strontium tantalum fluoride SrTaF7 (P2_1/m, No. 11) / r2SCAN meta-GGA / formation energy per atom -3.83 eV/atom
ScNbAl2 (I4/mmm) / GGA-PBE / formation energy per atom -0.36 eV/atom
calcium aluminum selenide CaAl2Se4 (I-4, No. 82) / GGA-PBE / formation energy per atom -1.17 eV/atom
Rb2MnCl5 (P4/mmm) / r2SCAN meta-GGA / formation energy per atom -1.86 eV/atom
BaTl (Pm-3m) / r2SCAN meta-GGA / formation energy per atom -0.53 eV/atom
cesium rhodium tin oxide Cs2Rh2Sn3O10 (C2/m, No. 12) / r2SCAN meta-GGA / formation energy per atom -1.56 eV/atom
SrLaF5 (I41md) / r2SCAN meta-GGA / formation energy per atom -4.36 eV/atom
lithium strontium hydride (P6_3/mmc, No. 194) / r2SCAN meta-GGA / formation energy per atom -0.60 eV/atom